DFT results

intermetallic Ir₄Ga₃Zn (#123) / r2SCAN / formation energy: -0.43 eV/atom
intermetallic AuNi₂In (#119) / HSE06 / formation energy: -0.05 eV/atom